Q: What does SevenNet-l3i5 (machine-learned potential) give for Li3N-type NNa$_3$ (11$\bar{2}$0) (4.4 Å thick)?
A: The E$_{surf}$ is 0.11 J/m².

Q: What does DFT (PBE) give for monoclinic CaSb$_2$ (010) [P2$_1$/m] (8.6 Å thick)?
A: The E$_{surf}$ is 0.46 J/m².

Q: What does PET-MAD-S 1.6 (machine-learned potential) give for wurtzite AlN (10$\bar{1}$0) [P6$_3$mc] (5.4 Å thick)?
A: The E$_{surf}$ is 2.21 J/m².

When Co (Fm-3m) is measured, the mean surface energy is 2.282 J/m² (high temperature, near melting point).
Q: What does MEAM (force field) give for β-Co (001) (8.7 Å thick)?
A: The E$_{surf}$ is 2.28 J/m².

Q: What does DFT-LDA give for rock-salt AgCl (001) [Fm$\bar{3}$m] (22.2 Å thick) (remark: doubtful: it includes the strain energy of another functional's geometry)?
A: The E$_{surf}$ is 0.45 J/m².

Task: estimate the r2SCAN meta-GGA result for rhombohedral F$_6$PdPt (11$\bar{2}$0) [R$\bar{3}$] (7.9 Å thick) (remark: doubtful: it includes the strain energy of another functional's geometry).
Answer: E$_{surf}$ 0.63 J/m²

Q: What does DFT-LDA give for scheelite-type CaF$_4$Zn (001) (8.4 Å thick) (remark: doubtful: it includes the strain energy of another functional's geometry)?
A: The E$_{surf}$ is 0.70 J/m².

Task: estimate the DFT (PBE) result for the (100) surface of ZrTiO4 [C2/m] (6.1 Å film) (remark: doubtful: it includes the strain energy of another functional's geometry).
Answer: E$_{surf}$ 0.51 J/m²

Q: What does rVV10 give for orthorhombic CaHfSi$_2$ (010) [Amm2] (8.0 Å thick) (remark: doubtful: it includes the strain energy of another functional's geometry)?
A: The E$_{surf}$ is 1.58 J/m².

Task: estimate the MEAM (force field) result for L12 FePd$_3$ (111) (6.6 Å thick).
Answer: E$_{surf}$ 1.78 J/m²

Task: estimate the vdW-DF-cx result for tetragonal Al$_4$CuRu (100) [I422] (6.0 Å thick) (remark: doubtful: it includes the strain energy of another functional's geometry).
Answer: E$_{surf}$ 1.93 J/m²

Q: What does PET-OMat-S (machine-learned potential) give for Heusler LiNi$_2$Sn (110) (8.5 Å thick)?
A: The E$_{surf}$ is 1.02 J/m².

Q: What does DFT (PBEsol) give for the (11-20) surface of CuPt-ordered GaAlAs2 [R3m] (6.0 Å film)?
A: The E$_{surf}$ is 0.80 J/m².

Task: estimate the DFT (PBEsol) result for monoclinic Co$_4$Ge$_3$Si (010) [Cm] (9.1 Å thick).
Answer: E$_{surf}$ 1.99 J/m²

Task: estimate the MACE-MPA-0 (machine-learned potential) result for rhombohedral Sb$_2$SnZn (11$\bar{2}$0) [R3m] (8.9 Å thick).
Answer: E$_{surf}$ 0.34 J/m²

Task: estimate the DFT (PBE) result for trigonal AlAs$_3$GaIn (11$\bar{2}$0) [P3m1] (8.3 Å thick).
Answer: E$_{surf}$ 0.52 J/m²

Task: estimate the DFT (PBE) result for tetragonal As$_2$Ir$_2$La (110) [P4/nmm] (4.3 Å thick).
Answer: E$_{surf}$ 0.84 J/m²

Task: estimate the revPBE+D3(BJ) result for rhombohedral Ag$_2$BrCl$_3$Li$_2$ (11$\bar{2}$0) [R3m] (3.8 Å thick) (remark: doubtful: it includes the strain energy of another functional's geometry).
Answer: E$_{surf}$ 0.48 J/m²

Task: estimate the DFT (PBE) result for cubic ReSTe (001) [F$\bar{4}$3m] (15.3 Å thick).
Answer: E$_{surf}$ 0.49 J/m²

Task: estimate the PET-OMat-S (machine-learned potential) result for rhombohedral AgAlCu$_2$Li$_4$ (11$\bar{2}$0) [R$\bar{3}$m] (8.5 Å thick).
Answer: E$_{surf}$ 0.54 J/m²

Measurements on CSi (phase not stated) find a mean surface energy of 2.8 J/m² (ceramic).
Q: What does DFT (PBE) give for rhombohedral CSi (11$\bar{2}$0) [R$\bar{3}$m] (9.3 Å thick)?
A: The E$_{surf}$ is 2.37 J/m².

Q: What does r2SCAN meta-GGA give for rhombohedral C$_3$NTi$_4$ (11$\bar{2}$0) [R$\bar{3}$m] (6.0 Å thick) (remark: doubtful: it includes the strain energy of another functional's geometry)?
A: The E$_{surf}$ is 3.64 J/m².

Q: What does DFT (PBEsol) give for trigonal Al$_3$NiPt (11$\bar{2}$0) [P3m1] (4.1 Å thick) (remark: doubtful: it includes the strain energy of another functional's geometry)?
A: The E$_{surf}$ is 1.85 J/m².

Q: What does MACE-MPA-0 (machine-learned potential) give for the (001) surface of Fe2Mn [I4/mmm] (21.1 Å film)?
A: The E$_{surf}$ is 2.75 J/m².